Computed values

MACE-MPA-0+D3(BJ) (machine-learned potential) gives monoclinic Ag3Al2O6Sc in No. 12 a bulk modulus B0 of 151 GPa. r²SCAN+rVV10 gives the (110) surface of Sc4AgZn in P4/mmm (9.2 Å film) a DOS near EF (about ±0.2 eV) of 1.239 states/eV per atom. vdW-DF-C09 predicts that a (100)-oriented surface of tetragonal Mn2Si2Y in No. 139 (3.8 Å film) has a net spin moment of 1.0 Bohr magnetons per atom. HISS gives a (11-20)-oriented surface of rhombohedral CdHg3S2Te2 in No. 160 (8.7 Å film) a calculated direct band gap of 1.892 eV. r²SCAN gives Hf-site vanadium (next to 3 N) in monoclinic CHf3N3Zr3 in No. 8 (1 in 9) an energy of substitution of 1.3 eV. optPBE-vdW gives a neutral missing Al atom (site 1 of 5) in tetragonal Al12Ga3Zn in No. 123 (32-atom cell, from the pure elements) (remark: doubtful: it includes the strain energy of another functional's geometry) a ΔEf of 0.0 eV. HSE gives orthorhombic Al4BaIr in No. 51 a cell volume per atom of 21 Å³/atom. GGA-PBEsol predicts that rhombohedral AlGaO6Sc2 in No. 148 has a cell volume per atom of 10 Å³/atom. GGA-PBEsol predicts that Hg-site Al (site 4 of 4) in monoclinic Hg4Te7Zn3 in No. 8 (1 in 12) (remark: doubtful) has an energy of substitution of -0.1 eV. GGA-PBEsol predicts that the (001) surface of La2PtN2 in I4/mmm (12.6 Å film) has a calculated band-gap energy of 0.0 eV. r²SCAN predicts that a slab cut parallel to the (10-10) plane of AlLa6Sb2 (about 7 Å thick (on the ordered crystal's own axes), with Lu for the outermost La) has a calculated band-gap energy of 0.0 eV. HISS gives a (110)-oriented surface of tetragonal ordered Sr0.8Ca0.2O in No. 87 (22.6 Å film) a CBM depth below vacuum of 0.8 eV. r²SCAN+D3(BJ)-ATM predicts that a (10-11)-oriented surface of rhombohedral Cu7In6 in No. 166 (8.9 Å film) has a surface formation energy of 0.9 J/m2. GGA-PBEsol gives VNbO4 in P2/c a cell volume per atom of 11 Å³/atom. HSE gives monoclinic Ba4GeSiTe8 in No. 6 a calculated band-gap energy of 1.4 eV. PBE0-1/3 predicts that triclinic BBe2H3O5 in No. 1 has a calculated widest gap in the density of states around EF of 9.079 eV and a calculated highest occupied to lowest unoccupied eigenvalue gap of 9.079 eV.